[DD-PBE0 on HSE06 geometries] bixbyite In₂O₃, pair made of the fluorine interstitial and the fluorine interstitial (Fᵢ–Fᵢ), charge -1, spin 1/2, about C1 symmetry, nucleus: O with 3 In at 2.13 to 2.26 Å and 1 F at 2.31 Å, with the most spin: isotropic ¹⁷O hyperfine coupling a = -49.4 MHz, axial ¹⁷O hyperfine coupling b (A∥ = a + 2b) = -130 MHz, quadrupole coupling eQVzz/h of ¹⁷O = -13.5 MHz, net spin on the atom (in its Voronoi cell) = 0.869 electrons
[rev-vdW-DF2] (101) surface of α-cristobalite SiO₂ with 4.9 NH₂ groups per nm², band of the symmetric C-H stretch of CH3 bonded to N (2 modes per cell) at the reacting site after the step N-H* + Hf(NEtMe)4 → N-Hf(NEtMe)3* + HNEtMe, 1.6 nm² cell (remark: such values missed their lab check in r2SCAN+rVV10; one of several forms of this termination; the product may have lower forms): harmonic wavenumber (intensity-weighted mean) = 2846 cm-1
[ωB97X-D3(BJ)] gaseous Mo(CNMe)⁻, quartet, anion of: (methyl isocyanide)molybdenum: Mo-C distance (center to ligand) = 1.909 Å
[LAK + defect scattering theory] NbSi₂ (P6₂22), titanium-on-niobium substitution (Ti_Nb) (remark: not checked against measurements): residual resistivity in the dilute limit (averaged over directions) = 11.0 μΩ cm per at.%
[optB88-vdW//rev-vdW-DF2] the reaction W(CO)6* → W(CO)5* + CO* on Si-terminated tetragonal WSi2(112) (remark: the same calculation in rev-vdW-DF2 missed its lab check; the barrier may be far too high, as the path may not begin at the reactant's lowest pose): activation barrier from the adsorbed reactant = 0.37 eV, energy of the transition state relative to the gas-phase reactant = -0.48 eV
[ωB97M-V/SMD//B3LYP-D4 with no outer waters] uncharged aqueous species [Al(C₆H₅O₇)(H₂O)₃], octahedral, singlet, ligand bound by 1 alcohol O and 2 carboxyl O, protonated at carboxyl O; ligand, in any protonation state: citrate: Wiberg bond order from Al to the ligand's alcohol O = 0.46, lowest Wiberg bond order from Al to the ligand's carboxyl O = 0.41, highest Wiberg bond order from Al to the ligand's carboxyl O = 0.43, lowest Wiberg bond order from Al to water = 0.33, highest Wiberg bond order from Al to water = 0.35
[r²SCAN+rVV10] single Sb atom on suspended graphene with a hexavacancy (one C6 ring missing) whose 6 rim atoms are each saturated with one H, where it lands (remark: this method missed its lab check): distance from the sheet's mid-plane = 2.81 Å
[BEEF-vdW on rev-vdW-DF2 geometries] unmodified HfO₂(001) in the monoclinic phase, ordered monolayer of the amine C10H6F17N (R-NH2 → RNH2*, R = 1H,1H,2H,2H-perfluorodecyl), 3.79 molecules per nm², 1 per cell (remark: this kind of calculation missed its lab check; such changes were mostly too negative): change in work function on coating (the step in the vacuum level, with no band bending) = -1.51 eV
[r²SCAN+rVV10] Rh single atom + V_S(top) + V_S(bottom), nearest pair, in free-standing 1T-ZrS₂ monolayer, where it lands, in a periodic sheet of 46 atoms (remark: the spin state depends on the k-mesh): highest filled level relative to the vacuum (on the atom's side) = -5.19 eV, lowest empty level relative to the vacuum (on the atom's side) = -5.03 eV
[r²SCAN] amorphous indium gallium zinc oxide with an atomic ratio of In:Ga:Zn = 1:3:6, O atom (bonded to 1 In and 3 Zn; 3.84 Å from the defect) at interstitial H (charge +1; as a hydroxyl; nearest metals Ga at 2.4 Å, In at 2.6 Å, In at 2.6 Å, Zn at 2.7 Å and Zn at 2.9 Å) (remark: such values missed their lab check; a learned potential made the glass): quadrupole coupling C_Q of ¹⁷O = 1.49 MHz, field-gradient asymmetry η = 0.37
[r²SCAN] a-InGaO (In:Ga = 1:1), O atom (neighbours Ga at 1.89 Å (which has 5 O), In at 2.02 Å (6 O), In at 2.19 Å (5 O)), defect-free, quenched sample 1 (remark: not checked against measurements; a learned potential made the glass): initial-state O 1s binding-energy shift (relative to its element's mean in the defect-free film) = -0.53 eV
[HSE06 on r²SCAN geometries] amorphous indium gallium zinc oxide with an atomic ratio of In:Ga:Zn = 5:1:6, In atom (bonded to 6 O; 3.84 Å from the defect) at an O vacancy (charge 0; the missing O was bonded to 1 In, 1 Ga and 1 Zn; nearest metals Zn at 1.5 Å, Ga at 1.7 Å, In at 2.7 Å, Zn at 3.2 Å and Zn at 3.4 Å) (remark: such values missed their lab check, which had only other elements; a learned potential made the glass; it may ionize in a larger cell): quadrupole coupling C_Q of ¹¹⁵In = 113 MHz